When SnPb3Cl4I4 (No. 1) is calculated with LDA, the energy relative to the composition-weighted average of PbClI and SnClI in their C2/m forms is 0.212 meV per atom.